First-principles data

Rb3K2OsO6 in C2/m / DFT (r2SCAN) / magnitude of CQ(Os) 407 MHz / highest Os NQR frequency 203 MHz
Fe2 O16 P4 Pb3 in P2₁/c, #14 / r2SCAN with spin–orbit coupling / orbital contribution to the Fe magnetic moment with spins oriented along [0.26 0 1] 0.014 μB / Fe orbital magnetic moment (spin quantization axis along b) 0.014 μB
indium chromium fluoride InCrF₃ in P1̄, #2 / r2SCAN+U+rVV10 shifted to the HSE06 gap / refractive index at 589 nm in a direction 43° from the a axis 1.99 / 589 nm refractive index for polarization 44° off the c-axis 2.62 / refractive index for 589 nm light polarised at an angle of 34° to the b-axis 9.07
InNbO4 in P2/c, F on O's site, site 4g at 0.24 0.12 0.6, in the growth that favours it most / r2SCAN with HSE06 band edges (remark: further charges may be stable) / formation energy with the Fermi level at midgap -0.90 eV
vanadium platinum germanide V₂PtGe in P4/mmm, #123 / DFT (r2SCAN) / platinum electric field gradient (Vzz) -31.3 ×10²¹ V/m² / EFG asymmetry (Pt) 0.00
Co2 F6 Hg2 S1 in Fd3̄m, #227 / r2SCAN+U / mercury electric field gradient (Vzz) -52.6 ×10²¹ V/m² / EFG asymmetry (Hg) 0.00 / magnitude of CQ(Hg) 492 MHz / highest Hg NQR frequency 246 MHz
strontianite (SrCO3) in Pnma, F on O's site, site 4c at 0.1 0.25 0.59 / r2SCAN with HSE06 band edges (remark: further charges may be stable) / zero-phonon energy for hole capture at a centre of charge -1 3.47 eV
BaCu(CO3)F2 in Pbcm / r2SCAN shifted to the HSE06 gap / photon energy hν at the 10 per micron onset of direct absorption 5.64 eV
amorphous Si86La14 oxynitride with 62% N / r2SCAN+U with HSE06's shift (remark: a learned potential made the glass) / calculated Tauc band gap 4.427 eV / refractive index at 633 nm 1.936
I1 O1 Tm1 in P4/nmm, #129, Mg at the Tm position (MgTm), in the growth that favours it most / r2SCAN+rVV10 with HSE06 band edges (remark: further charges may be stable) / formation energy with the Fermi level at midgap 0.81 eV
La2Pd4AuAl3 in P-4m2, 197Au Mössbauer spectrum / DFT (r2SCAN) / Au Mössbauer ΔEQ 0.69 mm/s / gold electric field gradient (Vzz) 6.47 ×10²¹ V/m² / EFG asymmetry (Au) 0.00
CuAl3As2Se2 in P-4m2 / HSE06 with spin–orbit coupling / undoped electrical conductivity over relaxation time along the a axis at 900 K 5.6e-05 ×10¹⁸ per Ω m s / intrinsic electrical conductivity in the c direction divided by the relaxation time at 900 K 2e-05 ×10¹⁸ per Ω m s
copper gold fluoride CuAu₂F₁₂ in C2/c, #15 / r2SCAN+U / gold electric field gradient (Vzz) -10.0 ×10²¹ V/m² / EFG asymmetry (Au) 0.44
ordered MgIn₄.₅Ga₀.₅ in P4/mmm, #123 / DFT (r2SCAN) / E_hull 48 meV atom⁻¹
cesium sodium americium iodide Cs₂NaAmI₆ in Fm3̄m, #225 / r2SCAN+rVV10 shifted to the HSE06 gap / α_dir(589 nm) 9.7 per μm / ideal solar conversion efficiency of a 0.5 micron thick PV cell without phonon-assisted absorption 22.7 %
lead zirconium titanium oxide Pb₅Zr₄TiO₁₅ in Cm, #8, Nb at the Ti position (NbTi), in the growth that favours it most / r2SCAN with HSE06 band edges (remark: further charges may be stable) / defect formation energy of the +1 charge state for EF at the valence band edge -2.37 eV